Simulation summary

| formula | space group | system | theory | γ_surf [J/m2] |
|---|---|---|---|---|
| WPdP2 | P6_3/mmc, hexagonal | (10-10) surface plane, 11.8 Å thick layer | DFT (r2SCAN) | 1.49 |